DFT results

Task: estimate the r2SCAN+rVV10 result for the reaction Si-N-H* + Ti(NMe2)4 → Si-N-Ti(NMe2)3* + HNMe2 (next cycle's ligand exchange; following N-H* + SiCl4 → N-SiCl3* + HCl and then N-SiCl3* + NH3 → N-SiCl2(NH2)* + HCl and then N-SiCl2(NH2)* + NH3 → N-SiCl(NH2)2* + HCl and then N-SiCl(NH2)2* + NH3 → N-Si(NH2)3* + HCl; the grafted Si is bonded to one NH of the surface) on β-Si$_{3}$N$_{4}$(0001) surface with 6.0 NH$_{2}$/nm² and 6.0 NH/nm² (periodic cell with a 1.50 nm² cross section).
Answer: H-N distance at the transition state (a bond that the reaction forms) 1.33 Å, Ti-N distance at the transition state (a bond that the reaction forms) 2.23 Å, N-H distance at the transition state (a bond that the reaction breaks) 1.25 Å, Ti-N distance at the transition state (a bond that the reaction breaks) 2.20 Å and lower bound on the transition state's imaginary frequency 1073 cm-1

Task: estimate the r2SCAN+rVV10 result for the reaction O-Sn(NMe2)(OH)2* + H2O → O-Sn(OH)3* + HNMe2 (co-reactant's ligand exchange; following O-H* + Sn(NMe2)4 → O-Sn(NMe2)3* + HNMe2 and then O-Sn(NMe2)3* + H2O → O-Sn(NMe2)2(OH)* + HNMe2 and then O-Sn(NMe2)2(OH)* + H2O → O-Sn(NMe2)(OH)2* + HNMe2; the grafted Sn is bonded to one O of the surface) on α-cristobalite SiO$_{2}$(101) at a hydroxyl coverage of 4.9 nm⁻² (one OH per silanol Si) (periodic cell with a 1.63 nm² cross section).
Answer: H-N distance at the transition state (a bond that the reaction forms) 1.37 Å, Sn-O distance at the transition state (a bond that the reaction forms) 2.22 Å, O-H distance at the transition state (a bond that the reaction breaks) 1.17 Å, Sn-N distance at the transition state (a bond that the reaction breaks) 2.12 Å and lower bound on the transition state's imaginary frequency 940 cm-1

Q: What does r2SCAN+rVV10 give for the reaction O-H* + Sn(tBu)(NMe2)3 → O-Sn(tBu)(NMe2)2* + HNMe2 (first ligand exchange) on hydroxylated α-Al$_{2}$O$_{3}$(0001) surface bearing 15.3 bridging OH per nm² (periodic cell with a 1.37 nm² cross section)?
A: The H-N distance at the transition state (a bond that the reaction forms) is 1.18 Å, the Sn-O distance at the transition state (a bond that the reaction forms) is 2.20 Å, the O-H distance at the transition state (a bond that the reaction breaks) is 1.32 Å and the Sn-N distance at the transition state (a bond that the reaction breaks) is 2.26 Å.

Q: What does r2SCAN+rVV10 give for the reaction N-H* + SiH3(NiPr2) → N-SiH3* + HNiPr2 (first ligand exchange) on aminated monoclinic HfO2(001), with 3.8 bridging NH2 and 3.8 bridging OH per nm² (periodic cell with a 1.06 nm² cross section)?
A: The H-N distance at the transition state (a bond that the reaction forms) is 1.25 Å, the Si-N distance at the transition state (a bond that the reaction forms) is 2.43 Å, the N-H distance at the transition state (a bond that the reaction breaks) is 1.38 Å, the Si-N distance at the transition state (a bond that the reaction breaks) is 1.91 Å and the lower bound on the transition state's imaginary frequency is 1113 cm-1.